Calculated properties

1. PtNi6Zn2 (C2/m, No. 12), (100)-oriented surface, film thickness 7.6 Å: vdW-DF N(E) within ~0.2 eV of E_F 1.251 states/eV per atom, DOS spin polarization near E_F -66.11 %, maximum site-projected spin moment 0.648 μ_B
2. ScHfP2 (R-3m, No. 166), (10-10)-oriented surface, film thickness 5.3 Å: r2SCAN+SOC N(E) within ~0.2 eV of E_F 0.671 states/eV per atom